## Ru7Rh2Ni (P3m1)
optB86b-vdW results
remark: doubtful: it includes the strain energy of another functional's geometry
formation energy: 0.02 eV/atom

## Ti3GeN2 (P63/mmc)
MACE-MPA-0 (machine-learned potential) results
formation energy: -1.42 eV/atom

## CaAu4Sb2 (R-3m)
HSE06 results
remark: doubtful: it includes the strain energy of another functional's geometry
formation energy: -0.33 eV/atom

## Cr3Ge (Fm-3m)
HSE06 results
remark: doubtful: it includes the strain energy of another functional's geometry
formation energy: 0.25 eV/atom

## BaSeI (Immm)
r²SCAN results
formation energy: -1.94 eV/atom

## ZrMoSe4 (P2/m)
r2SCAN+rVV10 results
formation energy: -0.95 eV/atom

## ErTlS2 (R-3m)
PBEsol results
formation energy: -1.41 eV/atom

## CaMgGe2P4 (I-4)
r2SCAN+D3(BJ) results
remark: doubtful: it includes the strain energy of another functional's geometry
formation energy: -0.47 eV/atom